Simulation summary

Crystal, Symmetry, System, Functional, Result
Cr2C, Fddd, -4.5% biaxial strain in the (001) plane, r2SCAN meta-GGA, lattice constant a 3.909 Å; lattice constant b 7.029 Å; lattice constant c 14.51 Å; density 7.731 g/cm³; mean distance to the nearest neighbour 2.065 Å; shortest distance from C to its first shell of neighbours 2.011 Å
Mn₂Mg₂S₃Se, "Cm, monoclinic", under uniaxial strain of +2% in the [001] direction, HSE06 hybrid DFT, lattice constant a 6.906 Å; lattice constant b 4.037 Å; lattice constant c 13.71 Å; density 2.951 g/cm³; mean distance to the nearest neighbour 2.461 Å; shortest distance from Mn to its first shell of neighbours 2.449 Å